First-principles data

WC run on K4InGa3S8 (P1) (remark: doubtful: it includes the strain energy of another functional's geometry) finished: formation energy referenced to the Pna21 phases of KInS2 and KGaS2 = 2.745 meV/atom